MS0 predicts that Ag_{Ru} in Ba3ZrRu2O9 (P63/mmc, #194) (1/4 substitution) (remark: doubtful: it includes the strain energy of another functional's geometry) has a substitution energy E_sub of 3.92 eV.
LDA predicts that Ca_{Mg} in chalcopyrite MgSiP2 (I-42d, #122) (1/10 substitution) (remark: doubtful: it includes the strain energy of another functional's geometry) has a substitution energy E_sub of -0.41 eV.
r2SCAN predicts that Ti_{V} in Ta2VRu5 (Pbam, #55) (1/4 substitution) has a substitution energy E_sub of -0.58 eV.
BEEF-vdW predicts that Ta_{La} in T′-La2CuO4 (I4/mmm, #139) (1/10 substitution) (remark: doubtful: it includes the strain energy of another functional's geometry) has a substitution energy E_sub of 0.24 eV.
vdW-DF-cx gives Pt_{Ag} in CsRb2Ag3Bi2 (R-3m, #166) (1/12 substitution) (remark: doubtful: it includes the strain energy of another functional's geometry) a substitution energy E_sub of 0.64 eV.
PBEsol gives vanadium replacing magnesium in NiAs-type MgTe (1/36 substitution) a substitution energy E_sub of 1.64 eV.
LDA gives In_{Ge} (next to 6 Se) in Sn2Ge2SSe7 (P1, #1) (1/4 substitution) (remark: doubtful: it includes the strain energy of another functional's geometry) a substitution energy E_sub of -0.27 eV.
PET-MAD-S 1.6 (machine-learned potential) predicts that Ca_{Mg} (14-fold site) in Mg3Ag4Al (I4/mmm, #139) (1/15 substitution) has a substitution energy E_sub of 0.37 eV.
r2SCAN predicts that Sb_{Bi} (site 2 of 2) in SrBi2ZrO6 (R3, #146) (1/8 substitution) (remark: doubtful: the cell isn't fully relaxed) has a substitution energy E_sub of -0.30 eV.
r²SCAN+rVV10 gives Sr substituting for Bi in rhombohedral BiFeO3 (R3c) (1 in 8) (remark: doubtful: it includes the strain energy of another functional's geometry) a substitution energy E_sub of -3.54 eV.
MACE-MPA-0 (machine-learned potential) gives Ta_{Ag} in hcp Ag (1/36 substitution) a substitution energy E_sub of 1.97 eV.
HSE06 gives Pt_{Pd} (next to 3 Ca and 6 In) in CaPdIn (P31m, #157) (1/9 substitution) a substitution energy E_sub of -0.33 eV.
PET-MAD-S 1.6 (machine-learned potential) gives Sn substituting for Ge in Ba4Zn3Ge (Pmm2) (1 in 4) a substitution energy E_sub of -0.23 eV.
HSE06 predicts that In_{Ag} in PtAg3 (Pm-3m, #221) (1/24 substitution) has a substitution energy E_sub of -1.35 eV.
PET-OMat-S (machine-learned potential) predicts that Sr substituting for K in KYRuH6 (F-43m) (1 in 8) has a substitution energy E_sub of -1.69 eV.
HSE06 predicts that Bi_{As} (site 4 of 4) in Zr7As4 (P-1, #2) (1/16 substitution) has a substitution energy E_sub of 2.27 eV.